bare monoclinic HfO2(-111), reacted SiMe2Cl2 (split into C2H6ClSi (on Hf and O) and Cl (on Hf)), coverage 0.76 per nm² | r²SCAN on r²SCAN+rVV10 geometries (remark: other products may be lower) | shift of the vacuum level by the adsorbate (relative to the adsorbate-free surface) -0.31 eV